Computed values

formula; symmetry; system; functional; remark; directionally averaged hole effective mass (harmonic mean) [m₀]
YGaLuN₃; Imm2; -; DFT (PBE); doubtful; 0.497
AuLiI₄; P2₁/c; +1.5% biaxial strain in the (001) plane, other dimensions held; DFT-LDA; -; 0.939